Simulation summary

When LaBi3O9 in P-31m is calculated with r2SCAN+rVV10, the formation energy is -1.41 eV atom⁻¹.
We ran DFT (r2SCAN) on tetragonal AuBi7Ag8Cs16Cl48 (101) in I4/mmm, tetragonal and found that its γ_surf is 0.20 J/m².